With the study of adsorption in HSE06 (starting from r2SCAN's structures), we obtain for ZrReSi (11-21) (space group #189) (remark: on one of two sides that nearly tie) a ΔE_H* (HSE06) of -1.489 eV.
Calculations on the (100) surface of HfNb3C4 (space group Pm-3m) with the study of adsorption in HSE06 (starting from r2SCAN's structures) (remark: on one of two sides that nearly tie) yield a ΔE_H* (HSE06) of 0.096 eV.
With the study of adsorption in HSE06 (starting from r2SCAN+rVV10's structures), we obtain for zinc-blende AlP (110) a ΔE_H* (HSE06) of 0.74 eV.
With the study of adsorption in HSE06 (starting from r2SCAN+rVV10's structures), we obtain for chalcopyrite-type ZnGeP2 (110) a ΔE_H* (HSE06) of -0.29 eV.
With the study of adsorption in HSE06 (starting from r2SCAN+rVV10's structures), we obtain for BaGe2P2 (100) (space group #105) (remark: at this coverage) a ΔE_H* (HSE06) of -0.67 eV.
With the study of adsorption in HSE06 (starting from r2SCAN's structures), we obtain for the (001) surface of CsRh2P2 (space group I4/mmm) a ΔE_H* (HSE06) of 0.58 eV, an adsorption energy E_ads of CO calculated with the HSE06 hybrid functional of -0.225 eV and a ΔE_ads(H) − ΔE_ads(CO) (HSE06) of 0.80 eV.